Computed values

NaInSnCl₄ (#11) was studied in r2SCAN+rVV10, where its ΔEf equals -1.3 eV per atom.